1. B1 TiC: DFT-r2SCAN B<sub>0</sub> 262 GPa; vs expt.: bulk modulus = 242 GPa (NaCl structure, from elastic constants)